Zn(0001) on B-ended TiB2(0001) (aluminium diboride structure) by r2SCAN+rVV10 → interfacial cleavage energy 2.59 J m⁻², work of adhesion Wad (at most 2γ_metal) 1.15 J m⁻², θc 0 degrees, metal–substrate distance 2.04 Å
Si₂N₂O(010) with a Re(0001) overlayer by r2SCAN+rVV10 (remark: this method failed its lab check) → interfacial cleavage energy 2.47 J m⁻², work of adhesion Wad (at most 2γ_metal) 2.47 J m⁻², θc 103 degrees
CuInS₂(110)/AlInP₂(112) [zincblende (110)], coincidence cell 2 by r2SCAN+rVV10 → interfacial separation energy per unit area 1.61 J m⁻², d_min across the interface 2.25 Å, interface dipole potential step 0.08 eV
SrRuO₃(100)/cubic GaN(110) by r2SCAN+rVV10 (remark: this method failed a lab check: work of separation) → work of separation (WoS) 2.42 J m⁻²
F-43m YNiBi(110) on I-42d CuInTe2(110) by r2SCAN+rVV10 → work of separation (WoS) 1.64 J m⁻², minimum atom–atom distance between film and substrate 2.58 Å, interface dipole barrier -0.58 eV
RbAu(110)/KSmS₂(10-14) by r2SCAN+rVV10 → work of separation (WoS) 0.48 J m⁻², minimum atom–atom distance between film and substrate 3.09 Å, interface dipole barrier -0.85 eV
WO₃(−101) with a Mo(110) overlayer by r2SCAN+rVV10 (remark: this method failed its lab check) → interfacial cleavage energy 1.42 J m⁻², work of adhesion Wad (at most 2γ_metal) 1.42 J m⁻², θc 125 degrees
Sr₂Ru₃O₁₀(110)/NaI(100) by r2SCAN+rVV10 (remark: this method failed a lab check: work of separation) → work of separation (WoS) 0.46 J m⁻²
Rh(100)/SnO(001) by r2SCAN+rVV10 (remark: this method failed a lab check: work of separation) → work of separation (WoS) 2.70 J m⁻²
Cu₃Au(110)/Cs(110) by r2SCAN+rVV10 → work of separation (WoS) 1.05 J m⁻², minimum atom–atom distance between film and substrate 3.13 Å, work function of Cu₃Au minus that of Cs 2.63 eV
cubic CsPbBr₃(100)/Ba₃P₄(010) by r2SCAN+rVV10 → work of separation (WoS) 0.87 J m⁻², minimum atom–atom distance between film and substrate 2.69 Å, interface dipole barrier 1.51 eV
KTbS₂(0001)/cubic ZrO₂(111) by r2SCAN+rVV10 → work of separation (WoS) 0.21 J m⁻², minimum atom–atom distance between film and substrate 2.93 Å, interface dipole barrier -0.79 eV